Calculated properties

Formula & Case & Method & Remark & Result \\
\hline
the reaction SiHBr* → SiH* + Br* on Mo/Si-terminated tetragonal MoSi2(110) & - & optB88-vdW//rev-vdW-DF2 & not checked against measurements & ΔEr (each adsorbed species calculated separately) -0.48 eV \\
decomposition of adsorbed AlH(N(CH₃)₃) to adsorbed Al(N(CH₃)₃) and an adsorbed hydrogen atom on the Al/Ni-terminated (110) surface of NiAl & - & r²SCAN+rVV10//rev-vdW-DF2 & this method puts whole depositions too far uphill & ΔEr (each adsorbed species calculated separately) -0.16 eV \\
elementary step CH₂CCHC(CH₂)O* + O* → CH₂C(O)CHCCH* + OH* on Mo(110) & - & rev-vdW-DF2 & not checked against measurements & ΔEr (each adsorbed species calculated separately) 0.32 eV \\
methylated amorphous SiO₂ with 2.8 Si-CH₃/nm² and 1.4 OH/nm² (model of SiOCH) & reaction Si(OH)(OtBu)3 → C12H27O4Si* + H* (by O-H scission, opening one of the surface's Si-O bonds; Si(OH)(OtBu)3 = tris(tert-butoxy)(hydroxy)silane), 1.45 nm² surface unit cell & optB88-vdW//r²SCAN+rVV10 & not checked against measurements; one patch of a glass that a learned potential made; the slab may have a lower form & ΔEr for forming the adsorbed products from the non-interacting reactants, with the surface annealed -2.06 eV \\
BOC(CF₃)(CHC(CF₃)(O))* → hfac* + B* on the Ir(211) surface & hfac: hexafluoroacetylacetonate & optB88-vdW//rev-vdW-DF2 & not checked against measurements & ΔEr (each adsorbed species calculated separately) 0.47 eV \\
a-SiN:H with 20 at.% H (Si₄₄N₆₂H₂₆ model) & reaction Si-H + H2 → Si-H + H2 of one molecule with one Si-H bond, one typical 1.45 Å Si–H bond, bonded neighbours: 1 H and 3 N for the target Si, 1 Si for the outgoing H & PBE0-D3(BJ) on r²SCAN+rVV10 geometries & the same calculation in r2SCAN+rVV10 missed its lab check on reaction energies; the glass is a bond-switching model; an exchange, so it measures only a rearrangement of the glass & overall reaction energy from the separated molecule and glass to the reacted glass and gaseous by-product (negative if exothermic) 0.00 eV \\
H-covered Si(001)-2×1 with rebonded SB steps & reaction H* + H* → H2(g) (recombinative desorption) at the two atoms of the upper terrace's last dimer (Ge-H and Ge-H), 4.73 nm² cell & rev-vdW-DF2//r²SCAN+rVV10 & not checked against measurements & ΔE to the non-interacting products (reaction energy) 1.11 eV; ΔEr to the adsorbed product state, prior to desorption 1.05 eV; desorption energy of the gas-phase product 0.06 eV \\
bare Cu(111) & reaction CoCp2 → Co(C5H5)* + C5H5* (CoCp2 = bis(cyclopentadienyl)cobalt) at a full inhibitor layer of acetylacetone (enol) (bound by Hacac → C5H7O2* + ½ H2; 2.7 per nm²), 1.48 nm² cell & rev-vdW-DF2//r²SCAN+rVV10 & not checked against measurements; the inhibitors move aside, over an unknown barrier & final-state energy with products adsorbed, relative to reactants at infinite separation -0.13 eV \\
loss of one H atom from adsorbed AlHF₂ to the Al/Co-terminated CoAl(110) surface, leaving AlF₂* and H* & - & r²SCAN+rVV10//rev-vdW-DF2 & this method puts whole depositions too far uphill; the slab's lower magnetic state isn't used & ΔEr (each adsorbed species calculated separately) 0.02 eV \\
fluorinated α-Al2O3(0001), with 15.3 bridging F per nm² & etch step *AlF3 + HF(g) → *AlF3-F + H (on 1 O) (HF splitting its H-F bond), 1.37 nm² supercell & RPBE//r²SCAN+rVV10 & not checked against measurements; a surface atom is also pulled from its site; the reacting atom has left the lattice & reaction energy ΔEr (product relative to isolated reactants) 0.28 eV \\
H-covered GaN(0001), with one Si atom in the nearest like top site that isn't bonded to the site & reaction H* + H* → H2(g) (recombinative desorption) at two neighbouring top atoms (Ga-H and Ga-H), θ(H) = 3/4, in-plane cell area 1.05 nm² & HSE06-D3(BJ)//r²SCAN+rVV10 & not checked against measurements; its electronic state is in doubt & ΔE to the non-interacting products (reaction energy) 2.39 eV; desorption energy of the gas-phase product 0.30 eV \\
the reaction N2H4* + CH3O* → CH3OH* + NH2NH* on N-terminated ε-TaN(10-11) & - & r²SCAN+rVV10//rev-vdW-DF2 & not checked against measurements & ΔEr (each adsorbed species calculated separately) 0.36 eV \\